Sb2Te3, tellurium recoil atom, tetradymite, 140-atom cell, T = 0 K, lattice relaxed with r2SCAN+rVV10, knock-on atom with 3 Sb neighbours, launched along [0.09 0.91 -1 0.08], 16° from pointing straight at a bonded neighbour, 0.8 Å miss distance from the Sb atom 2.9 Å ahead, one MD trajectory, recoil energy 17.2 eV by r²SCAN molecular dynamics -> displacement of the primary knock-on atom from its lattice site at 7.4 fs 0.38 Å, displacement of the primary knock-on atom from its lattice site at 11.89 fs 0.60 Å, displacement of the primary knock-on atom from its lattice site at 16.55 fs 0.82 Å, displacement of the primary knock-on atom from its lattice site at 24.46 fs 1.15 Å, displacement of the primary knock-on atom from its lattice site at 35.33 fs 1.41 Å, displacement of the primary knock-on atom from its lattice site at 53.07 fs 1.61 Å
BN (No. 216), nitrogen recoil atom, 4-fold coordinated by B, 184 atoms in the cell, 0 K, knock-on direction ≈3° from [-1-1-1] and 3° from an outward bond vector, B atom 1.6 Å ahead and 0.1 Å off that line, one run with recoil energy 97.2 eV by r²SCAN molecular dynamics -> displacement of the primary knock-on atom from its lattice site at 25.89 fs 0.71 Å, displacement of the primary knock-on atom from its lattice site at 38.9 fs 0.53 Å, displacement of the primary knock-on atom from its lattice site at 58.43 fs 0.33 Å, displacement of the primary knock-on atom from its lattice site at 86.86 fs 0.27 Å, displacement of the primary knock-on atom from its lattice site at 129.97 fs 0.07 Å, displacement of the primary knock-on atom from its lattice site at 196.2 fs 0.12 Å
N2OSi2, nitrogen recoil atom, sinoite-type, c < b < a setting, 3-coordinated by Si, 200-atom cell, T = 0 K, PKA aimed ~3° off a bond axis, towards the bonded neighbour, 3° from the closest bond direction, 167° from c, passing 0.1 Å from the Si atom 1.7 Å ahead, one run, E_PKA = 74 eV by r²SCAN molecular dynamics -> displacement of the primary knock-on atom from its lattice site at 26.08 fs 1.50 Å, displacement of the primary knock-on atom from its lattice site at 38.86 fs 2.30 Å, displacement of the primary knock-on atom from its lattice site at 58.28 fs 2.81 Å, displacement of the primary knock-on atom from its lattice site at 88.49 fs 3.26 Å, displacement of the primary knock-on atom from its lattice site at 130.7 fs 2.88 Å, displacement of the primary knock-on atom from its lattice site at 195.63 fs 2.96 Å
GaInO4Zn, oxygen recoil atom, layered Ga/Zn-ordered structure (b < a < c), PKA bonded to 2 Ga and 2 Zn, 182-atom supercell at 0 K, recoil along [1 -0.3 -0.75], 42° from aiming at a bonded neighbour, passing 0.3 Å from the O atom 2.6 Å ahead, one trajectory after a 24.8 eV recoil by r²SCAN molecular dynamics (remark: may be off, as a trajectory didn't conserve energy well) -> displacement of the primary knock-on atom from its lattice site at 28.01 fs 2.60 Å, displacement of the primary knock-on atom from its lattice site at 42.02 fs 2.26 Å, displacement of the primary knock-on atom from its lattice site at 62.42 fs 1.72 Å, displacement of the primary knock-on atom from its lattice site at 93.19 fs 1.13 Å, displacement of the primary knock-on atom from its lattice site at 138.79 fs 0.28 Å, displacement of the primary knock-on atom from its lattice site at 209.22 fs 0.13 Å